formula & space group & case & method & result \\
\hline
Fe6PtNi & P4/mmm & P4/mmm order with 33% unlike pairs & MS-B86bl & calculated energy gap 0.00 eV \\
GaBiSeO$_{6}$ & P312, #149 & - & r2SCAN meta-GGA & m$_{h}$* (harmonic average over directions) 0.574 m₀; Hill-averaged shear modulus G$_{H}$ 72.07 GPa; Young's modulus E in the Hill approximation 188.1 GPa; second-order elastic constant C$_{11}$ 294.6 GPa; second-order elastic constant C$_{12}$ 139.6 GPa; second-order elastic constant C$_{13}$ 99.56 GPa \\
Li4In2Al2Se3S5 & P1 & -0.5% biaxial strain in the (100) plane & PET-OMAD-S (machine-learned potential) & cell volume per atom 22.0 Å³ per atom \\
W$_{4}$SeTe$_{7}$ & Pm, #6 & +0.8% axial strain in the [100] direction & HSE06@PBE & calculated energy gap 1.17 eV \\
NiMoW$_{2}$ & Fm$\bar{3}$m, #225 & same cell size and shape as Ti$_{2}$MoNi & GGA-PBEsol & largest local magnetic moment (spin contribution) 0.000 μ_B \\
YCoIn5 & P4/mmm & +2.4% uniaxial strain along [001] & WC & power reflection coefficient at 589 nm 67.48 %; real refractive index (589 nm) 3.443; imaginary refractive index (589 nm) 4.755; real refractive index (193 nm) 0.651; imaginary refractive index (193 nm) 2.212 \\
TaBiCa$_{2}$O$_{6}$ & Fm$\bar{3}$m, #225 & - & r2SCAN meta-GGA & m$_{h}$* (harmonic average over directions) 0.344 m₀ \\
Pd3PtNi6 & Pm & Pm order with 18% unlike pairs & HSE06 hybrid DFT & electronic density of states near the Fermi level (within about 0.4 eV) 0.316 states/eV per atom; spin polarization near E$_{F}$ -30.66 %; largest local magnetic moment (spin contribution) 1.294 μ_B \\